With DFT-r2SCAN, we obtain for cleavage on the (0001) plane of SiC (space group P63mc) (4H polytype, cut between atomic planes 1.89 Å apart, with Si outermost on one side and C on the other) (remark: not checked against measurements) a theoretical cohesive strength for rigid-block separation of 57.3 GPa and an opening displacement at peak traction of 0.52 angstrom.